Crystal, Symmetry, System, Functional, Work function Φ [eV]
orthorhombic Ga5Co2Sr, "Immm, #71", "(100) surface, 5.9 Å thick film", HSE06, 3.8
Ba2SrPd, Immm, "(010) surface, 12.1 Å film", HSE06, 2.2